Calculated properties

With PBEsol+DMFT, we obtain for InPd [R-3m, No. 166] a max. long-lived d moment (PM state) of 0.020 μB, a maximum equal-time d-shell moment of 0.660 μB and a mass enhancement factor of 1.013. With PBEsol+DMFT, we obtain for B2 NiMn [Pm-3m] (+4.5% uniaxial strain along [111]) a max. long-lived d moment (PM state) of 3.686 μB and a maximum equal-time d-shell moment of 3.809 μB.